Computed values

| Formula | Space group | System | Functional | Remark | Result |
|---|---|---|---|---|---|
| NiZr16Hf16 | P4/mmm | non-spin-polarized | DFT-r2SCAN | - | ρ 9.73 g/cm³; atomization energy per atom 5.93 eV atom⁻¹; electronic DOS g(EF) 1.214 per eV per atom |
| Al2Ti5C3 | R-3m | (0001)-oriented surface | DFT-r2SCAN | - | r2SCAN molecular adsorption energy of H2O -0.59 eV |
| Zn7Ru(O2)8 | R-3 | - | DFT-HSE06 | - | theoretical energy band gap 2.50 eV |
| RhInSb | F-43m | (111) surface | DFT-r2SCAN | on the In side of (111), O next to In and Rh, H to Rh | final-state energy for H2O dissociation onto adjacent sites (r2SCAN) -0.39 eV |